Calculated properties

Calculations on the reaction O-H* + InCp → O-In* + CpH (InCp = (cyclopentadienyl)indium) at a full inhibitor layer of (dimethylamino)trimethylsilane (bound by SiMe3(NMe2) + H* → SiC3H9* + C2H7N; 2.7 per nm²), less one molecule per cell, on non-crystalline Al₂O₃ with 7.2 surface OH groups per square nanometer (at a gas pressure of 10 Pa, in a 1.11 nm² simulation cell) with transition-state theory on ωB97M-V//r2SCAN+rVV10 (remark: not checked against measurements; one patch of a glass that a learned potential made; the slab has a lower form; with estimated vibrations) yield a log10 of the net turnover frequency in s⁻¹ at 150 °C, neglecting competing reactions of 0.2, a log10 of the net turnover frequency in s⁻¹ at 250 °C, neglecting competing reactions of 0.2 and a log10 of the net turnover frequency in s⁻¹ at 350 °C, neglecting competing reactions of 0.3.
Calculations on the reaction C2H5O* → C2H4O + H* at a full inhibitor layer of ethanol (bound by EtOH + OH* → C2H5O* + H2O; 5.7 per nm²) on Co native oxide surface model: wurtzite CoO(0001), 5.7 OH/nm², all bridging (1.40 nm² supercell) with transition-state theory on HSE06-D3(BJ)//r2SCAN+rVV10 (remark: r2SCAN+rVV10 missed its lab check on layers' densities and losses; with estimated vibrations) yield an Arrhenius activation energy for product desorption into the gas phase at 250 °C of 0.80 eV and a log10(k_des/s⁻¹) of the gaseous product at 250 °C of 9.2.
Calculations on the reaction O-[C6H11]* + HfCl4 → O-HfCl3* + [C6H11]Cl at a full inhibitor layer of 3-hexyne (bound by hexyne + H* → C6H11*; 3.1 per nm²) on O-covered TiN(111) (1 ML O in the sites the next N layer would occupy), 1/3 of the O carrying H (at a gas pressure of 10 Pa, in a 1.62 nm² simulation cell) with transition-state theory on r2SCAN+rVV10 (remark: not checked against measurements; from a constrained structure, not a true saddle; the final products' energy is unknown; with estimated vibrations) yield a log10 of the net turnover frequency in s⁻¹ at 150 °C, neglecting competing reactions of -48.1, a log10 of the net turnover frequency in s⁻¹ at 250 °C, neglecting competing reactions of -39.2 and a log10 of the net turnover frequency in s⁻¹ at 350 °C, neglecting competing reactions of -33.2.
With transition-state theory on ωB97M-V//r2SCAN+rVV10, we obtain for (cyclopentadienyl)tris(dimethylamido)zirconium adsorbed on a full inhibitor layer of butanethiol (bound by BuSH + OH* → C4H9S* + H2O; 3.3 per nm²), less one molecule per cell, on amorphous HfO2 with 6.7 OH per nm² (1.19 nm² cell) (remark: not checked against measurements; one patch of a glass that a learned potential made; with estimated vibrations) an activation energy for molecular desorption from the Arrhenius equation at 250 °C of 1.02 eV, a log10 of the molecular desorption rate constant in s⁻¹ at 150 °C of 6.9, a log10 of the molecular desorption rate constant in s⁻¹ at 250 °C of 9.2 and a log10 of the molecular desorption rate constant in s⁻¹ at 350 °C of 10.8.